Simulation summary

compound & symmetry & system & method & remark & result \\
\hline
orthorhombic Nd$_{3}$AlSe$_{6}$ & Cmc2$_{1}$, orthorhombic & - & r2SCAN+rVV10 & - & volume per atom 27.8 Å³ per atom \\
tetragonal CaHfIr & P4/nmm, tetragonal & - & r²SCAN & - & shear elastic modulus 18 GPa; elastic modulus 49 GPa \\
alpha-Ga$_{4}$GeO$_{8}$ & - & - & HSE & - & calculated direct band gap 4.27 eV \\
monoclinic Ag$_{2}$CdGeTe$_{3}$Se & Cm, monoclinic & Cu interstitial (Cu$_{i}$) & a hydrogen-like model (on r2SCAN+rVV10's band mass) & a hydrogen-like estimate & donor ionisation energy (E$_{C}$ − E$_{D}$) 0.01 eV; depth of the defect's deepest level from the nearer band edge 0.01 eV \\